Simulation summary

Crystal & Space group & Case & Method & Mixing energy [meV/atom] & Interaction parameter [eV per shared site] & Density [g/cm³] & Volume above Vegard's law [%] \\
\hline
AgGa0.5Rh0.5O2 & R-3m & random alloy & DFT-r2SCAN & -9.7 & -0.155 & 7.60 & 0.0 \\
HfSe2.667S0.333 & P21/m & random alloy & r²SCAN+rVV10 & 5.6 & 0.075 & 7.11 & 0.4 \\